Relaxed structures from a DFT study of O on Se's site beside O on Se's site across the layer in free-standing monolayer 2H-WSe2

They can include metastable forms and reference structures, such as a clean host or a free molecule. Learned potentials proposed many of the starting structures, and made any amorphous part.

A slab (O2Se70W36, charge -1, net moment 1 μB), relaxed in HSE06:
108
Lattice="19.7233 0 0 -9.8616 17.0809 0 0 0 19" pbc="T T F"
Se 6.546 1.901 7.842
Se 9.862 1.9 7.848
Se 13.179 1.901 7.844
Se -1.614 4.655 7.85
Se 4.918 4.736 7.839
Se 8.214 4.742 7.844
Se 11.511 4.742 7.845
Se 14.807 4.734 7.843
Se -3.276 7.563 7.844
Se 0 7.558 7.842
Se 3.277 7.564 7.842
Se 6.57 7.589 7.843
Se 9.862 7.591 7.842
Se 13.155 7.588 7.845
Se -4.933 10.436 7.845
Se -1.643 10.426 7.845
Se 1.643 10.427 7.845
Se 4.933 10.437 7.846
Se 8.219 10.445 7.844
Se 11.506 10.445 7.845
Se -6.593 13.309 7.845
Se -3.297 13.29 7.846
Se 0 13.284 7.843
Se 3.297 13.29 7.847
Se 6.593 13.309 7.845
Se 9.861 13.304 7.846
Se -4.957 16.147 7.842
Se -1.652 16.136 7.845
Se 1.653 16.137 7.847
Se 4.955 16.146 7.844
Se -8.279 16.203 7.848
Se 8.277 16.201 7.85
Se 3.201 1.916 7.852
Se 16.522 1.914 7.852
Se 1.616 4.657 7.851
O -0.002 1.896 8.342
W 3.252 0.017 9.501
W 6.555 0.007 9.5
W 9.861 -0.001 9.501
W 13.168 0.007 9.502
W 16.468 0.016 9.503
W -0.001 0.2 9.502
W -1.469 2.743 9.502
W 1.466 2.742 9.501
W 8.201 2.844 9.5
W 11.523 2.844 9.502
W 14.83 2.846 9.502
W 4.896 2.851 9.5
W -3.267 5.657 9.501
W -0.001 5.65 9.5
W 3.273 5.659 9.499
W 6.564 5.687 9.499
W 9.862 5.693 9.5
W 13.159 5.688 9.501
W -4.92 8.53 9.501
W -1.639 8.518 9.5
W 1.64 8.519 9.5
W 4.92 8.528 9.5
W 8.218 8.541 9.5
W 11.506 8.541 9.501
W -6.577 11.401 9.501
W -3.29 11.384 9.5
W 0 11.383 9.5
W 3.288 11.384 9.5
W 6.579 11.402 9.501
W 9.862 11.397 9.501
W -4.947 14.248 9.5
W -1.646 14.235 9.5
W 1.646 14.234 9.501
W 4.948 14.247 9.502
W -8.236 14.275 9.501
W 8.235 14.273 9.502
O -0.001 1.896 10.661
Se 3.202 1.916 11.149
Se 1.617 4.657 11.149
Se 6.546 1.901 11.158
Se 9.861 1.9 11.154
Se 13.178 1.901 11.16
Se 16.523 1.915 11.153
Se -1.613 4.656 11.153
Se 4.918 4.736 11.16
Se 8.213 4.742 11.156
Se 11.51 4.742 11.158
Se 14.807 4.735 11.16
Se -3.276 7.564 11.157
Se 0 7.558 11.158
Se 3.277 7.564 11.157
Se 6.569 7.589 11.156
Se 9.862 7.591 11.159
Se 13.155 7.589 11.157
Se -4.932 10.436 11.156
Se -1.643 10.426 11.155
Se 1.643 10.426 11.155
Se 4.932 10.435 11.155
Se 8.219 10.444 11.157
Se 11.506 10.445 11.157
Se -6.592 13.309 11.157
Se -3.297 13.29 11.154
Se -0.001 13.283 11.158
Se 3.296 13.289 11.156
Se 6.593 13.308 11.159
Se 9.862 13.304 11.157
Se -4.957 16.147 11.159
Se -1.653 16.136 11.155
Se 1.652 16.136 11.156
Se 4.955 16.145 11.161
Se -8.278 16.203 11.154
Se 8.277 16.201 11.155
